At the HISS level, H_i near the o-Hf0.5Zr0.5O2(100)/a-SiO2 interface (1.4 Å from interface 2 in a-SiO2, bonded to 1 O for q = +1 and to 1 Hf + 1 Zr for q = -1) (remark: one site in one model; shallow levels aren't counted; its depth differs with its charge) shows a stable charge with the Fermi level at the VBM of orthorhombic Hf0.5Zr0.5O2 of 1 e and a stable charge with the Fermi level at the CBM of orthorhombic Hf0.5Zr0.5O2 of -1 e. According to LAK on r2SCAN geometries, a Zn atom (bonded to 4 O at 1.94 to 2.14 Å) in amorphous In-Ga-Zn oxide (In:Ga:Zn = 5:1:6) (defect-free, quenched sample 3) (remark: such values missed their lab check; a learned potential made the glass) has a quadrupole coupling C_Q of ⁶⁷Zn of -25.1 MHz.